DFT results

rhombohedral Au1 F6 Na1 [R3̄m, rhombohedral], at 1.5 GPa
functional: GGA-PBEsol
lowest zone-centre optic mode frequency (negative when imaginary): -62.18 cm⁻¹

InGaSe2 [C2/c]
functional: r²SCAN
effective mass of electrons: 0.36 m0

tetragonal Cu2 Fe1 Pd1 [P4mm, tetragonal], -1% [100] uniaxial strain
functional: MACE-MPA-0 (machine-learned potential)
cell volume per atom: 12.9 A^3/atom

hexagonal Cu1 Sc1 Si1 [P6₃/mmc, hexagonal], ε_biax = -1.6% in the (0001) plane
functional: HSE06
cell volume per atom: 15.8 A^3/atom